Simulation summary

Calculations on the reaction O-Si(OMe)3* + H2O → O-Si(OH)(OMe)2* + MeOH (co-reactant's ligand exchange; following O-H* + Si(OMe)4 → O-Si(OMe)3* + MeOH; the grafted Si is bonded to one O of the surface) on SiO2(101) (α-cristobalite, 4.9 single silanols/nm²) (1.63 nm² cell) with RPBE//r2SCAN+rVV10 (remark: r2SCAN+rVV10 missed its lab check on barriers; a higher saddle may lie on the way) yield a reaction barrier with respect to the adsorbed initial state of 1.65 eV, a saddle-point energy relative to the reactant asymptote of 1.27 eV and a transition-state energy relative to the adsorbed products of 1.30 eV.